We ran r2SCAN meta-GGA on La4Y4Sc [I4/mmm] and found that its length of lattice vector a is 10.88 angstrom, its lattice parameter c is 5.185 angstrom, its D_calc is 5.171 g/cm3, its average nearest-neighbor distance ⟨dNN⟩ is 3.572 angstrom and its shortest interatomic distance is 3.519 angstrom.
We ran DFT (PBEsol) on the (110) facet of alpha-iron disilicide (11.4 Å slab) and found that its surface energy is 1.96 J/m2.
We ran DFT (PBEsol) on Ca3Ag7Zn2 [#166] (remark: without LO-TO splitting) and found that its highest phonon wavenumber at q = 0 (without LO–TO splitting) is 224 1/cm.
When Cd2Zn3Hg3S2Te6 [#5] is calculated with DFT (PBEsol), the average volume per atom is 29.4 Å³/atom.
When a neutral missing Sc atom (12-fold site) in Sc8Te [#189] (27-atom host supercell) is calculated with DFT (PBEsol), the mean density of states in a window of roughly ±0.4 eV centred on EF is 1.271 states/eV per atom.
We ran PET-OMat-S (machine-learned potential) on the (110) surface of WMn2Ga [Fm-3m] (4.1 Å film) and found that its surface energy is 2.07 J/m2.
When the neutral C interstitial in Ti3Co5B2 [#127] (40-atom host supercell) is calculated with r2SCAN meta-GGA, the mean density of states in a window of roughly ±0.4 eV centred on EF is 0.528 states/eV per atom.
We ran mBEEF on a (10-10) film of MgPd3Cu2 (approximately 7 Å thick, {211} in cubic notation) and found that its theoretical energy gap is 0.00 eV.
We ran r2SCAN meta-GGA on a neutral missing Si atom (site 7 of 8) in GeSi11 [#42] (36-atom host supercell) (remark: doubtful: the moment doesn't fit the electron count, so bands are partly filled on this k-mesh) and found that its M_tot per cell is 0.741 μ_B and its largest atomic spin magnetic moment is 0.199 μ_B.
When a substitutional Ge impurity at the P site (site 1 of 2) in Ga6P5As [#157] (substituted fraction x = 1/15) is calculated with r2SCAN meta-GGA (remark: doubtful), the substitution energy E_sub is 1.76 eV.
We ran WC on the (100) facet of Rb2MgCl2I2 [#139] (12.7 Å slab) and found that its ionization potential is 5.31 eV.
We ran r2SCAN meta-GGA on a substitutional P impurity at the O site (3-fold site) in Mn5O8 [#166] (substituted fraction x = 1/16) and found that its mean density of states in a window of roughly ±0.4 eV centred on EF is 0.282 states/eV per atom, its spin polarization near EF is 27.60 %, its M_tot per cell is 36.43 μ_B and its largest atomic spin magnetic moment is 4.361 μ_B.